With rVV10, we obtain for S₂Se₂SnZr in C2/m, monoclinic (remark: doubtful: it relaxed to a cell whose proportions differ from the given one's by over 8%) a density of states N(E) averaged over approximately EF ± 0.4 eV of 0.297 states/eV per atom.